[LDA] I (I4/mmm): mean density of states in a window of roughly ±0.2 eV centred on E_F = 0.440 states/eV per atom
[HSE] FeMg2N4Ta (P2/m) (remark: not the ground state): largest local spin magnetic moment μ_spin = 1.071 μ_B